Computed values

Crystal  Case  Functional  Remark  Total electron-impact ionization cross section at 10 eV [Å²]  Total electron-impact ionization cross section at 12 eV [Å²]  Total electron-impact ionization cross section at 15 eV [Å²]
gaseous CuCl(C2Me2)  name: (2-butyne)chlorocopper  binary-encounter-Bethe (BEB) theory on Hartree-Fock orbitals with an ωB97M-V threshold  not checked against measurements; its ionization threshold is unsure  0.148  0.819  2.20